Computed values

According to DFT-HSE06, AcCuF<sub>6</sub> (space group C2/m) (under 7.5 GPa pressure) has a max. Γ phonon freq. (computed cell) of 627.5 cm-1 and a highest spin moment of any atom of 1.314 μ_B.